Q: What does r2SCAN+rVV10 give for the etch step (*Si)(*SiH)2Si• + CH2F2(g) → (*Si)(*SiH)2SiF + CH2F(g) (the dangling bond taking F from CH2F2) on Si(110) with a monolayer of H (one on each outermost Si atom) (1.25 nm² cell)?
A: The Si-F distance at the transition state (a bond that the reaction forms) is 2.03 Å, the fluorine–carbon separation in the transition state for the bond that breaks is 1.70 Å and the lower limit of the transition-state imaginary vibrational frequency is 710 cm-1.